Calculated properties

Q: What does DFT-r2SCAN give for HfAgCsTe₃ in Cmcm, No. 63?
A: The average volume per atom is 34.0 Å^3/atom.